[WC] SnGe4STe4 (space group R3m, no. 160): formation energy per atom = -0.2 eV atom⁻¹
[PBE0@PBE] selenium monosulfide (SeS) (space group C2, no. 5), neutral sulfur antisite on the selenium site (site 1 of 2), supercell of 24 atoms: theoretical widest band gap in the vicinity of the Fermi level = 2.353 eV, theoretical energy gap between occupied and unoccupied states = 2.353 eV
[DFT-PBE] Mg3O2Se (space group P-3m1), (11-20) surface, 8.3 Å film: WF = 4.1 eV
[DFT-PBE] 2H-CuAlO2 (space group P63/mmc), Ga substituting for Al, 1 in 8: unit cell dimension a = 2.900 Å, c = 11.43 Å, average nearest-neighbor distance at the 6-coordinate dopant site = 1.992 Å, relative variation of the volume per atom = 1.447 %